First-principles data

In$_3$GaSe$_4$ (P3m1, no. 156) (+1% uniaxial deformation along [0001], cell otherwise fixed) was studied in PBE+D3, where its conduction-band effective mass equals 0.08 m_e. Fe$_3$CoNi$_8$ (P2/m, no. 10) was studied in EAM (force field), where its mean atomic volume equals 11 Å^3/atom. Within DFT (PBEsol), Al$_2$AsSb (P$\bar{4}$m2, no. 115) is found to have a conduction-band effective mass of 0.13 m_e. HfTa2C2Si (P-3m1) was studied in vdW-DF-cx, where its mean density of states in a window of roughly ±0.2 eV centred on E$_F$ equals 0.590 states/eV per atom.